First-principles data

Crystal	Space group	Theory	Volume [Å³/atom]
tetragonal C<sub>2</sub>TaZr	P4/mmm	GGA-PBEsol	11.7